DFT results

- CS14 [R-3m]: DFT-LDA (remark: without LO-TO splitting) highest phonon wavenumber at q = 0 (without LO–TO splitting) 1532 cm⁻¹
- dinickel nitride [Pbcn]: SevenNet-0 (machine-learned potential) (remark: doubtful: it relaxed to a cell whose proportions differ from the given one's by over 8%; without LO-TO splitting) highest phonon wavenumber at q = 0 (without LO–TO splitting) 433 cm⁻¹
- Ca2Zn4AlGa3 [C222]: DFT (PBEsol) (remark: without LO-TO splitting) highest phonon wavenumber at q = 0 (without LO–TO splitting) 268 cm⁻¹
- In5AlSb6 [C222]: PET-MAD-S 1.6 (machine-learned potential) (remark: without LO-TO splitting) highest phonon wavenumber at q = 0 (without LO–TO splitting) 292 cm⁻¹